Relaxed structures from a DFT study of interstitial Zn at the Ga core of the Frank partial of vacancy type in GaAs (F-43m)

They can include metastable forms and reference structures, such as a clean host or a free molecule. Learned potentials proposed many of the starting structures, and made any amorphous part.

The defect in the dipole's cell (As308Ga308Zn, charge +1, net moment 1 μB), relaxed in r2SCAN:
617
Lattice="21.3215 -21.2769 -1.8854 20.0624 21.2769 1.9412 0 0 16.0337" pbc="T T T"
As 23.974 -11.868 0.047
Ga 26.293 -11.032 0.024
As 26.298 -8.57 0.028
Ga 21.705 -7.745 0.047
Ga 28.545 -7.59 0.004
As 33.095 -7.499 0.01
Ga 7.863 -6.64 0.044
Ga 35.284 -6.28 0.045
As 21.71 -5.3 0.045
As 28.501 -5.169 0.007
Ga 24.008 -4.524 0.028
As 7.912 -4.171 0.031
Ga 30.59 -3.928 0.049
As 35.298 -3.747 0.037
Ga 10.275 -3.618 -0.033
Ga 3.355 -2.956 0.03
As 24.126 -2.091 0.014
Ga 26.41 -1.213 -0.009
As 3.499 -0.471 0.042
As 37.726 -0.354 0.049
As 19.114 -18.338 0.092
Ga 21.501 -17.574 0.094
As 21.588 -15.112 0.072
Ga 23.946 -14.332 0.058
Ga 16.965 -14.08 0.077
As 17.01 -11.62 0.07
Ga 19.356 -10.938 0.063
Ga 12.429 -10.398 0.078
As 19.383 -8.49 0.059
As 12.444 -7.946 0.089
Ga 14.812 -7.388 0.057
As 14.843 -4.958 0.058
Ga 17.188 -4.328 0.063
Ga 37.652 -2.852 0.052
As 17.233 -1.91 0.084
Ga 19.543 -1.171 0.06
Ga 12.693 -0.595 0.092
Ga 14.947 2.117 0.213
Ga 29.966 -1.662 0.59
As 12.594 1.736 0.868
Ga 9.472 7.563 1.781
Ga 32.018 1.11 1.944
As 7.359 6.183 1.935
As 14.092 7.649 1.923
As 9.534 10.021 1.871
As 16.308 11.022 1.949
Ga 11.697 11.298 1.897
Ga 27.461 -14.29 2.032
As 27.474 -11.787 2.036
Ga 29.685 -10.63 2.009
As 22.839 -8.586 2.05
As 29.764 -8.169 2.022
Ga 25.146 -7.77 2.034
Ga 31.935 -6.883 2.034
As 25.129 -5.319 2.035
Ga 27.376 -4.394 2.017
As 31.954 -4.413 2.029
As 4.505 -3.835 2.032
Ga 6.893 -3.166 2.033
Ga 34.065 -3.001 2.038
As 20.677 -2.016 2.047
As 27.573 -1.96 2.048
Ga 22.982 -1.249 2.017
As 7.171 -0.653 2.022
As 34.098 -0.32 2.039
Ga 4.814 0.319 2.02
As 22.972 1.179 2.036
Ga 25.273 1.957 2.019
As 4.969 2.82 2.009
Ga 7.375 3.606 2.016
As 32.193 3.566 2.032
Ga 34.584 4.075 2.028
As 25.292 4.361 2.024
As 18.531 4.524 2.04
Ga 27.634 4.925 2.016
Ga 20.817 5.306 2.022
As 34.671 6.55 2.014
As 27.724 7.357 2.011
As 20.841 7.744 1.991
Ga 30.099 7.873 2.01
Ga 23.153 8.483 1.996
Ga 16.335 8.58 1.961
As 30.122 10.326 2.002
As 23.185 10.925 1.982
Ga 25.524 11.605 1.989
Ga 18.612 11.865 1.964
As 25.561 14.052 1.978
As 18.639 14.321 1.955
Ga 20.978 15.105 1.966
As 21.047 17.564 1.959
As 22.684 -18.404 2.102
Ga 17.954 -17.482 2.096
As 25.12 -15.145 2.065
As 18.069 -15.004 2.081
Ga 20.432 -14.272 2.077
As 20.482 -11.81 2.066
As 13.547 -11.33 2.072
Ga 22.817 -11.043 2.053
Ga 15.901 -10.711 2.074
As 15.921 -8.263 2.073
As 8.956 -7.566 2.056
Ga 18.269 -7.62 2.064
Ga 11.305 -6.963 2.064
As 18.292 -5.185 2.067
As 11.32 -4.481 2.068
Ga 20.605 -4.451 2.052
Ga 13.728 -4.114 2.064
As 13.696 -1.72 2.071
Ga 16.072 -1.076 2.075
Ga 38.963 0.459 2.052
As 16.249 1.314 2.087
Ga 18.514 2.095 2.056
Ga 13.991 5.257 2.126
As 11.567 4.742 2.535
Ga 29.94 -1.67 3.185
As 12.739 1.497 3.383
As 10.848 6.881 3.659
Ga 12.897 8.272 3.905
As 12.891 10.705 3.924
As 15.152 14.244 3.943
As 17.507 17.598 3.948
As 19.975 20.878 3.949
Ga 26.282 -11.028 4.041
As 26.294 -8.563 4.04
As 12.445 -7.936 4.045
Ga 28.531 -7.56 4.017
As 28.533 -5.145 4.011
Ga 23.999 -4.536 4.044
Ga 30.598 -3.848 3.99
Ga 3.356 -2.959 4.028
As 24.045 -2.104 4.044
Ga 19.544 -1.166 4.042
As 3.504 -0.475 4
Ga 1.168 0.399 3.996
Ga 35.383 0.528 4.028
As 30.572 0.59 3.976
As 26.348 1.132 4.039
Ga 21.846 2.021 4.042
Ga 15.036 2.109 4.024
As 8.552 2.613 4.044
As 35.631 3.059 4.034
Ga 3.753 3.654 3.995
As 21.904 4.454 4.034
Ga 24.207 5.197 4.041
Ga 17.427 5.346 4.043
As 31.21 6.951 4.025
Ga 33.58 7.49 4.023
As 24.266 7.624 4.002
As 17.436 7.778 3.985
Ga 26.603 8.279 3.989
Ga 19.731 8.587 3.996
As 26.639 10.71 3.988
As 19.747 11.035 3.974
Ga 29.012 11.252 4.003
Ga 15.13 11.764 3.951
Ga 22.073 11.798 3.983
As 22.12 14.254 3.973
Ga 24.473 14.969 3.983
Ga 17.469 15.128 3.956
Ga 19.877 18.4 3.958
As 19.116 -18.339 4.104
Ga 21.504 -17.577 4.107
As 21.587 -15.114 4.085
Ga 23.944 -14.335 4.073
Ga 16.951 -14.101 4.083
As 23.967 -11.869 4.06
As 17.001 -11.639 4.075
Ga 19.349 -10.948 4.071
Ga 12.435 -10.389 4.062
As 19.377 -8.5 4.067
Ga 21.7 -7.755 4.056
As 33.092 -7.497 4.062
Ga 14.81 -7.369 4.083
Ga 7.855 -6.636 4.059
Ga 35.283 -6.278 4.06
As 21.703 -5.311 4.058
As 14.833 -4.933 4.09
Ga 17.182 -4.325 4.071
As 7.897 -4.164 4.062
As 35.293 -3.744 4.054
Ga 37.649 -2.85 4.063
As 17.234 -1.907 4.058
Ga 26.308 -1.258 4.061
Ga 12.7 -0.788 4.13
As 37.722 -0.352 4.056
Ga 8.244 0.111 4.146
As 19.55 1.264 4.086
As 28.735 4.143 4.068
As 15.167 4.501 4.085
Ga 31.129 4.5 4.058
Ga 10.264 -3.643 4.175
Ga 11.024 3.09 4.249
Ga 28.55 1.847 4.739
As 10.346 -1.224 4.813
Ga 9.559 7.323 5.784
As 9.598 9.873 5.828
Zn 29.348 -0.481 5.908
As 7.348 6.147 5.898
As 13.994 7.519 5.937
Ga 11.694 11.286 5.938
Ga 27.495 -14.31 6.044
As 27.489 -11.8 6.032
Ga 29.716 -10.668 5.951
As 29.775 -8.182 5.997
Ga 25.147 -7.761 6.045
Ga 31.883 -6.771 6.03
As 25.145 -5.306 6.049
Ga 27.432 -4.452 6.038
As 31.879 -4.228 6.029
As 4.468 -3.85 6.041
Ga 22.922 -1.259 6.049
As 34.155 -0.338 6.049
Ga 4.666 0.34 6.03
Ga 32.009 0.912 6.042
As 22.921 1.169 6.048
Ga 25.197 1.916 6.044
As 4.953 2.822 5.998
As 32.166 3.433 6.048
Ga 7.376 3.599 6.016
Ga 34.553 4.031 6.041
As 25.321 4.343 6.032
Ga 27.638 5.078 6.036
Ga 20.799 5.295 6.039
As 34.652 6.516 6.029
As 27.706 7.468 6.018
As 20.853 7.736 5.997
Ga 30.103 7.89 6.025
Ga 16.248 8.512 5.979
Ga 23.162 8.484 6.004
As 30.13 10.339 6.012
As 23.185 10.924 5.99
As 16.284 10.976 5.96
Ga 25.529 11.586 5.998
Ga 18.591 11.842 5.974
As 25.56 14.038 5.991
As 18.629 14.306 5.963
Ga 20.971 15.096 5.972
As 21.045 17.559 5.962
As 22.696 -18.403 6.115
Ga 17.95 -17.483 6.105
As 25.139 -15.145 6.073
As 18.063 -15.005 6.091
Ga 20.426 -14.272 6.085
As 20.479 -11.81 6.076
As 13.532 -11.319 6.079
Ga 22.814 -11.041 6.064
Ga 15.894 -10.731 6.079
As 22.839 -8.582 6.06
As 15.918 -8.287 6.075
As 8.97 -7.572 6.061
Ga 18.262 -7.63 6.072
Ga 11.354 -7.091 6.077
As 18.28 -5.196 6.072
As 11.406 -4.665 6.082
Ga 20.59 -4.461 6.06
Ga 13.74 -4.011 6.097
Ga 6.835 -3.166 6.063
Ga 34.078 -2.96 6.054
As 20.622 -2.027 6.062
As 27.503 -1.998 6.093
As 13.846 -1.568 6.137
Ga 16.193 -1.034 6.079
As 6.922 -0.637 6.083
Ga 38.972 0.458 6.06
As 16.049 1.368 6.13
Ga 18.378 2.11 6.075
As 18.501 4.535 6.067
Ga 13.896 5.071 6.071
As 12.105 3.429 6.382
As 10.377 -1.188 7.339
Ga 28.552 1.813 7.334
As 10.705 6.856 7.84
Ga 12.834 8.185 7.939
As 12.885 10.644 7.941
Ga 26.291 -11.037 8.041
As 26.294 -8.576 8.044
Ga 28.548 -7.622 8.024
As 33.07 -7.45 8.038
As 28.535 -5.206 8.044
As 7.913 -4.17 8.047
Ga 10.275 -3.617 7.983
Ga 3.356 -2.956 8.047
Ga 8.332 0.207 7.962
Ga 1.166 0.401 8.035
As 26.343 1.126 8.047
As 19.554 1.259 8.05
As 8.584 2.82 8.044
As 35.628 3.051 8.047
Ga 3.773 3.655 8.004
As 28.727 4.119 8
As 21.91 4.454 8.039
Ga 31.12 4.477 8.036
Ga 24.21 5.198 8.021
As 31.206 6.934 8.027
Ga 33.569 7.494 8.029
As 24.263 7.625 8.015
As 17.445 7.778 7.98
Ga 26.6 8.277 8.041
Ga 19.737 8.584 7.991
As 26.636 10.707 8.015
As 19.747 11.031 7.98
Ga 29.006 11.251 8.013
Ga 15.115 11.748 7.957
Ga 22.071 11.794 7.99
As 15.15 14.236 7.953
As 22.11 14.247 7.98
Ga 24.459 14.958 7.988
Ga 17.469 15.125 7.964
As 17.512 17.599 7.955
Ga 19.885 18.403 7.965
As 20.001 20.881 7.957
As 19.113 -18.339 8.111
Ga 21.501 -17.575 8.111
As 21.587 -15.113 8.088
Ga 23.944 -14.334 8.074
Ga 16.949 -14.1 8.095
As 23.972 -11.871 8.064
As 16.999 -11.636 8.087
Ga 19.346 -10.949 8.08
Ga 12.426 -10.403 8.095
As 19.374 -8.501 8.076
As 12.441 -7.95 8.105
Ga 21.695 -7.757 8.065
Ga 14.809 -7.391 8.074
Ga 7.863 -6.638 8.06
Ga 35.279 -6.269 8.065
As 21.696 -5.314 8.062
As 14.839 -4.961 8.075
Ga 23.991 -4.54 8.055
Ga 17.183 -4.33 8.079
Ga 30.583 -3.886 8.055
As 35.292 -3.739 8.062
Ga 37.65 -2.851 8.071
As 24.017 -2.109 8.061
As 17.222 -1.912 8.1
Ga 26.273 -1.265 8.088
Ga 19.527 -1.171 8.08
Ga 12.696 -0.595 8.107
As 3.499 -0.471 8.059
As 37.722 -0.354 8.066
As 30.526 0.494 8.08
Ga 35.382 0.525 8.066
Ga 21.848 2.022 8.055
As 15.107 4.518 8.115
Ga 17.382 5.348 8.077
Ga 14.949 2.115 8.23
Ga 10.729 4.35 8.159
Ga 29.599 -1.743 8.535
As 12.595 1.736 8.884
Ga 9.473 7.567 9.796
As 14.096 7.646 9.942
As 9.534 10.028 9.885
Ga 11.686 11.331 9.92
Ga 27.461 -14.291 10.048
Ga 29.689 -10.634 10.028
As 29.767 -8.171 10.046
Ga 27.391 -4.394 10.032
As 4.506 -3.835 10.049
Ga 6.894 -3.166 10.05
As 7.172 -0.653 10.038
Ga 4.815 0.319 10.037
As 4.97 2.82 10.026
Ga 7.376 3.607 10.032
Ga 34.55 4.035 10.048
As 25.286 4.363 10.043
Ga 27.631 4.916 10.046
Ga 20.816 5.307 10.043
As 7.36 6.185 9.951
As 34.651 6.519 10.034
As 27.723 7.35 10.021
As 20.841 7.745 10.009
Ga 30.097 7.867 10.031
Ga 23.152 8.484 10.015
Ga 16.337 8.58 9.979
As 30.12 10.321 10.017
As 23.185 10.926 9.999
As 16.31 11.022 9.967
Ga 25.523 11.606 10.008
Ga 18.613 11.865 9.981
As 25.561 14.053 9.995
As 18.64 14.321 9.972
Ga 20.979 15.105 9.983
As 21.047 17.564 9.975
As 22.684 -18.405 10.119
Ga 17.948 -17.484 10.113
As 25.12 -15.146 10.081
As 18.066 -15.007 10.099
Ga 20.429 -14.274 10.094
As 20.48 -11.812 10.083
As 27.474 -11.788 10.052
As 13.545 -11.333 10.088
Ga 22.816 -11.044 10.07
Ga 15.898 -10.714 10.09
As 22.838 -8.587 10.066
As 15.918 -8.266 10.089
Ga 25.147 -7.77 10.051
As 8.955 -7.566 10.071
Ga 18.265 -7.624 10.081
Ga 11.305 -6.963 10.08
Ga 31.905 -6.816 10.062
As 25.137 -5.319 10.051
As 18.285 -5.188 10.083
As 11.319 -4.481 10.085
Ga 20.596 -4.455 10.07
As 31.918 -4.303 10.06
Ga 13.727 -4.115 10.081
Ga 34.075 -2.961 10.068
As 20.639 -2.018 10.077
As 27.623 -1.954 10.062
As 13.694 -1.72 10.089
Ga 22.928 -1.243 10.062
Ga 16.069 -1.077 10.095
As 34.102 -0.322 10.063
Ga 38.962 0.459 10.069
Ga 31.95 0.984 10.133
As 22.968 1.183 10.061
As 16.249 1.313 10.105
Ga 25.273 1.961 10.065
Ga 18.513 2.094 10.077
As 32.158 3.47 10.054
As 18.531 4.523 10.058
Ga 13.992 5.254 10.144
As 11.567 4.744 10.552
As 12.739 1.497 11.399
As 10.847 6.884 11.675
Ga 12.896 8.277 11.917
As 12.89 10.712 11.934
Ga 28.517 -7.585 12.037
As 28.506 -5.186 12.032
Ga 30.564 -3.884 12.037
Ga 3.356 -2.959 12.044
As 24.055 -2.107 12.042
As 3.504 -0.475 12.016
Ga 1.168 0.399 12.012
Ga 15.035 2.106 12.041
Ga 3.753 3.654 12.012
As 31.211 6.942 12.037
Ga 33.576 7.486 12.04
As 24.266 7.627 12.019
As 17.438 7.777 12.002
Ga 26.606 8.273 12.005
Ga 19.732 8.587 12.014
As 26.64 10.706 12.003
As 19.749 11.035 11.991
Ga 29.012 11.254 12.017
Ga 15.131 11.767 11.967
Ga 22.074 11.798 12.001
As 15.151 14.247 11.958
As 22.121 14.254 11.989
Ga 24.474 14.969 12.001
Ga 17.47 15.128 11.972
As 17.508 17.598 11.965
Ga 19.877 18.4 11.974
As 19.975 20.878 11.965
As 19.114 -18.339 12.12
Ga 21.501 -17.579 12.124
As 21.585 -15.116 12.101
Ga 23.941 -14.339 12.089
Ga 16.954 -14.096 12.1
As 23.963 -11.874 12.077
As 17.004 -11.634 12.091
Ga 26.277 -11.039 12.057
Ga 19.35 -10.946 12.087
Ga 12.435 -10.386 12.076
As 26.284 -8.578 12.057
As 19.379 -8.498 12.083
As 12.446 -7.934 12.061
Ga 21.701 -7.755 12.072
As 33.085 -7.482 12.065
Ga 14.81 -7.368 12.099
Ga 7.856 -6.636 12.076
Ga 35.283 -6.274 12.075
As 21.702 -5.311 12.071
As 14.832 -4.933 12.108
Ga 23.999 -4.54 12.058
Ga 17.182 -4.325 12.09
As 7.897 -4.164 12.079
As 35.294 -3.743 12.072
Ga 37.65 -2.851 12.081
As 17.226 -1.906 12.083
Ga 19.534 -1.164 12.076
Ga 26.313 -1.243 12.122
Ga 12.699 -0.787 12.149
As 37.724 -0.353 12.072
As 30.54 0.495 12.098
Ga 35.384 0.522 12.068
As 26.388 1.14 12.062
As 19.55 1.266 12.107
Ga 21.846 2.023 12.068
As 8.551 2.613 12.06
As 35.625 3.053 12.056
As 28.733 4.111 12.066
As 15.169 4.497 12.101
As 21.906 4.456 12.054
Ga 31.118 4.487 12.068
Ga 24.21 5.2 12.065
Ga 17.427 5.345 12.061
Ga 10.264 -3.643 12.192
Ga 8.244 0.111 12.163
Ga 11.023 3.09 12.265
Ga 29.594 -1.71 12.353
As 10.345 -1.224 12.831
Ga 28.601 1.822 12.822
Ga 9.559 7.322 13.801
As 9.598 9.873 13.849
As 7.348 6.147 13.915
As 13.995 7.516 13.946
Ga 11.69 11.296 13.943
As 27.489 -11.802 14.05
Ga 29.715 -10.668 13.973
As 29.772 -8.185 14.019
Ga 27.392 -4.382 14.026
As 27.68 -1.962 14.013
Ga 4.665 0.34 14.046
Ga 25.215 1.921 14.049
As 4.952 2.822 14.015
Ga 7.375 3.599 14.033
As 25.336 4.348 14.046
Ga 27.664 5.065 14.046
As 34.658 6.524 14.045
As 27.709 7.46 14.031
As 20.854 7.737 14.015
Ga 30.102 7.895 14.032
Ga 16.248 8.511 13.994
Ga 23.164 8.485 14.022
As 30.131 10.343 14.024
As 23.187 10.924 14.007
As 16.285 10.975 13.974
Ga 25.531 11.583 14.014
Ga 18.592 11.842 13.99
As 25.561 14.036 14.007
As 18.63 14.306 13.978
Ga 20.972 15.096 13.988
As 21.046 17.559 13.978
As 22.695 -18.403 14.131
Ga 17.948 -17.481 14.121
As 25.138 -15.146 14.09
As 18.067 -15.002 14.107
Ga 20.427 -14.271 14.102
Ga 27.495 -14.31 14.062
As 20.48 -11.809 14.092
As 13.539 -11.304 14.094
Ga 22.814 -11.04 14.081
Ga 15.902 -10.721 14.095
As 22.839 -8.583 14.077
As 15.924 -8.279 14.091
Ga 25.146 -7.763 14.062
As 8.97 -7.573 14.078
Ga 18.268 -7.624 14.089
Ga 11.355 -7.091 14.093
Ga 31.894 -6.8 14.057
As 25.141 -5.314 14.059
As 18.286 -5.191 14.09
As 11.406 -4.664 14.099
Ga 20.597 -4.456 14.077
As 31.894 -4.278 14.057
Ga 13.74 -4.011 14.115
As 4.468 -3.85 14.058
Ga 6.834 -3.167 14.08
Ga 34.075 -2.96 14.07
As 20.647 -2.023 14.08
Ga 22.957 -1.259 14.063
Ga 16.19 -1.034 14.103
As 6.921 -0.637 14.099
As 34.144 -0.333 14.071
Ga 38.974 0.457 14.077
Ga 31.979 0.911 14.065
As 22.938 1.17 14.063
As 16.047 1.368 14.149
Ga 18.377 2.111 14.094
As 32.17 3.441 14.056
Ga 34.544 4.042 14.057
As 18.502 4.536 14.086
Ga 13.895 5.068 14.084
Ga 20.8 5.296 14.058
As 13.844 -1.567 14.157
As 12.105 3.427 14.398
Ga 28.6 1.836 15.297
As 10.375 -1.188 15.357
As 10.705 6.854 15.856
Ga 12.835 8.181 15.946
As 12.888 10.639 15.941
Ga 8.33 0.207 15.979
As 26.391 1.164 16.046
Ga 3.772 3.655 16.021
As 28.742 4.129 16.034
Ga 31.127 4.514 16.034
Ga 24.217 5.196 16.031
As 31.214 6.963 16.036
Ga 33.578 7.511 16.04
As 24.266 7.624 16.031
As 17.444 7.779 15.996
Ga 19.737 8.585 16.008
As 26.637 10.704 16.032
As 19.747 11.032 15.997
Ga 29.007 11.25 16.028
Ga 15.116 11.746 15.97
Ga 22.071 11.794 16.007
As 15.153 14.234 15.964
As 22.11 14.247 15.997
Ga 24.459 14.957 16.004
Ga 17.47 15.125 15.979
As 17.514 17.598 15.971
Ga 19.886 18.403 15.981
As 20.002 20.881 15.973
Ga 1.166 0.401 16.052
Ga 35.386 0.521 16.077
As 30.577 0.578 16.067
As 19.558 1.259 16.065
Ga 21.853 2.02 16.064
As 8.584 2.82 16.06
As 35.628 3.056 16.06
As 15.106 4.52 16.131
As 21.916 4.452 16.055
Ga 17.38 5.349 16.094
Ga 26.605 8.272 16.052
Ga 10.729 4.348 16.176
